| Formula | Symmetry | Case | Functional | Result |
|---|---|---|---|---|
| Mg2BaO3 | Cmc21 | - | HSE06 | net magnetization 0.00 μ_B/atom |
| CdMgS2 | P-4m2 | Na_{Mg} center | r2SCAN, against HSE06's band edges | acceptor level above the VBM 0.85 eV; energy separation between the deepest defect level and the nearest band edge 0.85 eV |